wurtzite ZnO doped with 16.7% Mg on the cation sites, film orientation (0001), -1% biaxial strain, Zn40Mg8O48 simulation cell, one quasi-random structure by GGA-PBEsol (remark: not checked against measurements) => longitudinal sound speed along c at open circuit 6.73 km/s
wurtzite ZnO with Li on 4.17% of the cation sites and Ga on 4.17% of the cation sites, stress-free, one quasi-random Zn44Li2Ga2O48 cell by GGA-PBEsol (remark: not checked against measurements) => longitudinal sound speed along c at open circuit 6.29 km/s
zinc- and titanium-codoped wurtzite AlN, with 25% and 25% of cation sites occupied, respectively, cell and ions relaxed to zero stress, single Al24Zn12Ti12N48 SQS cell by r²SCAN => longitudinal sound speed along c at open circuit 8.35 km/s
zinc- and titanium-codoped wurtzite AlN, with 16.7% and 16.7% of cation sites occupied, respectively, cell and ions relaxed to zero stress, single Al32Zn8Ti8N48 SQS cell by GGA-PBEsol => longitudinal sound speed along c at open circuit 8.80 km/s
magnesium- and titanium-codoped wurtzite AlN, with 4.17% and 4.17% of cation sites occupied, respectively, cell and ions relaxed to zero stress, single Al44Mg2Ti2N48 SQS cell by HSE => longitudinal sound speed along c at open circuit 10.71 km/s
wurtzite Al0.67Sc0.33N with Mg on 8.33% of the cation sites and Ti on 8.33% of the cation sites, stress-free, one quasi-random Al24Sc16Ti4Mg4N48 cell by r²SCAN => longitudinal sound speed along c at open circuit 8.11 km/s
calcium- and zirconium-codoped wurtzite AlN, with 8.33% and 8.33% of cation sites occupied, respectively, film orientation (0001), -2% biaxial strain, Al40Ca4Zr4N48 simulation cell, one quasi-random structure by r²SCAN (remark: not checked against measurements) => longitudinal sound speed along c at open circuit 9.90 km/s
magnesium- and silicon-codoped wurtzite AlN, with 8.33% and 8.33% of cation sites occupied, respectively, film orientation (0001), -3% biaxial strain, Al40Mg4Si4N48 simulation cell, one quasi-random structure by r²SCAN (remark: not checked against measurements) => longitudinal sound speed along c at open circuit 11.62 km/s
wurtzite AlN doped with 33.3% Y on the cation sites, cell and ions relaxed to zero stress, single Al32Y16N48 SQS cell by HSE => longitudinal sound speed along c at open circuit 8.00 km/s
wurtzite Ga0.75Sc0.25N doped with 8.33% Al on the cation sites, cell and ions relaxed to zero stress, single Ga32Sc12Al4N48 SQS cell by HSE (remark: not checked against measurements) => longitudinal sound speed along c at open circuit 7.55 km/s
wurtzite GaN doped with 25% Nd on the cation sites, cell and ions relaxed to zero stress, single Ga36Nd12N48 SQS cell by DFT-LDA (remark: not checked against measurements) => longitudinal sound speed along c at open circuit 6.37 km/s
magnesium- and tantalum-codoped wurtzite AlN, with 25% and 12.5% of cation sites occupied, respectively, film orientation (0001), -3% biaxial strain, Al30Mg12Ta6N48 simulation cell, one quasi-random structure by DFT-LDA (remark: not checked against measurements) => longitudinal sound speed along c at open circuit 8.36 km/s
wurtzite AlN with Ca on 16.7% of the cation sites and Si on 16.7% of the cation sites, stress-free, one quasi-random Al32Ca8Si8N48 cell by DFT-LDA => longitudinal sound speed along c at open circuit 9.68 km/s
w-Zn0.67Mg0.33O with 2.08% Sn and 2.08% compensating vacancies on the cation sublattice, cell and ions relaxed to zero stress, single Zn30Mg16SnO48 SQS cell by r²SCAN (remark: not checked against measurements; linear only in small strains) => longitudinal sound speed along c at open circuit 6.22 km/s
wurtzite Al0.75Sc0.25N doped with 8.33% La on the cation sites, cell and ions relaxed to zero stress, single Al32Sc12La4N48 SQS cell by GGA-PBEsol => longitudinal sound speed along c at open circuit 8.16 km/s
wurtzite GaN with Be on 8.33% of the cation sites and O on 8.33% of the anion sites, stress-free, one quasi-random Ga44Be4N44O4 cell by r²SCAN (remark: not checked against measurements) => longitudinal sound speed along c at open circuit 8.19 km/s